{"formula": "La4ThP3S2", "sg": "I4/mmm, #139", "xc": "PBEsol, Reuss's bound at 300 K", "PBEsol Reuss bulk modulus KR at 300 K [GPa]": 88}
{"formula": "ZrF3", "sg": "Pm-3m, #221", "xc": "DFT (PBE)", "largest local moment [μ_B]": 0.46, "spontaneous magnetization [T]": 0.15, "Fermi-level spin polarization magnitude [%]": 100, "ferromagnetic stabilization energy relative to the lowest competing magnetic order [meV per magnetic atom]": 23}